Computed values

When neutral Si on the Sn site in Si<sub>4</sub>Sn in I-4m2 (30-site supercell) is calculated with PBE0, the theoretical widest gap near the Fermi level is 1.317 eV and the theoretical gap between filled and empty levels is 1.317 eV.
We ran HISS+SOC on a (100)-oriented surface of HgSe in Pmmn (6.5 Å thin film) and found that its electron affinity is 4.5 eV.
When neutral Ti on the Co site (site 1 of 3) in Co<sub>9</sub>Ti<sub>2</sub>W in R3m (36-atom supercell, elemental reference states) is calculated with MS-PBEl (remark: doubtful: it includes the strain energy of another functional's geometry), the formation energy is 0.5 eV.
When neutral Ge on the Ir site in GeIrMnTi in F-43m (32-atom supercell, elemental reference states) is calculated with TM (remark: doubtful: it includes the strain energy of another functional's geometry), the formation energy is 3.0 eV.